Computed values

Calculations on trigonal SnNbS2Se2 [P3m1] with DFT-LDA yield a N(E) within ~0.2 eV of E_F of 0.416 states/eV per atom. With optB88-vdW, we obtain for trigonal BAlAs2 [P-3m1] a N(E) within ~0.2 eV of E_F of 0.398 states/eV per atom and a mean Fermi speed of 8.494 10⁵ m/s.